First-principles data

When Cu2MnSbS4 (space group I-42m, no. 121) is calculated with rMS-RPBEl, the density of states within about 0.4 eV of the Fermi level is 0.318 states/eV per atom, the spin polarisation near the Fermi level is 35.22 % and the largest spin moment on one atom is 4.168 μB.
When Ag2PbSe2Te (space group Cmc21, no. 36) is calculated with PBEsol, the density of states within about 0.4 eV of the Fermi level is 0.519 states/eV per atom, the shear modulus (Hill average) is 8.45 GPa, the Young's modulus (Hill average) is 23.91 GPa, the Poisson's ratio (Hill average) is 0.415, the longitudinal speed of sound in a polycrystal is 2.968 km/s and the transverse speed of sound in a polycrystal is 1.130 km/s.
We ran r2SCAN+rVV10 on RuAl5 (space group I4/mcm, no. 140) and found that its density of states within about 0.4 eV of the Fermi level is 0.418 states/eV per atom.
When TiMo3S2Se6 (space group P3m1) is calculated with vdW-DF-cx+SOC, the density of states within about 0.4 eV of the Fermi level is 0.161 states/eV per atom.
We ran PBEsol on Sr2CaPd3Si6 (space group C2/m, no. 12) and found that its density of states within about 0.4 eV of the Fermi level is 0.306 states/eV per atom.
We ran PBEsol on MgAl (space group Cmmm) (on the lattice of MgZn) and found that its density of states within about 0.4 eV of the Fermi level is 0.364 states/eV per atom, its Drude plasma energy (mean over directions) is 8.657 eV and its resistivity times mean free path, ρλ (mean over directions) is 7.952 10⁻¹⁶ Ω m².
When NaLi2S9 (space group Imm2, no. 44) is calculated with r2SCAN+D3(BJ)-ATM, the density of states within about 0.4 eV of the Fermi level is 0.173 states/eV per atom.
When Ga4NAs3 (space group Cm, no. 8) is calculated with PBEsol, the density of states within about 0.4 eV of the Fermi level is 0.077 states/eV per atom.
We ran WC on SnGeC (space group F222) and found that its density of states within about 0.4 eV of the Fermi level is 0.363 states/eV per atom.
We ran PBEsol on theta-TaN and found that its density of states within about 0.4 eV of the Fermi level is 0.063 states/eV per atom, its shear modulus (Hill average) is 258.1 GPa, its Young's modulus (Hill average) is 626.7 GPa, its elastic constant C11 is 677.4 GPa, its elastic constant C12 is 217.7 GPa and its elastic constant C13 is 161.4 GPa. When TaN (hexagonal) is measured, the Young's modulus is 590 GPa.
We ran HSE06 on ZrTaGa4Al6 (space group I-42m, no. 121) and found that its density of states within about 0.4 eV of the Fermi level is 0.315 states/eV per atom and its highest zone-centre vibration of the computed cell is 344.2 cm⁻¹.
When Ta5Ge (space group P2/m, no. 10) is calculated with HSE06, the density of states within about 0.4 eV of the Fermi level is 0.562 states/eV per atom.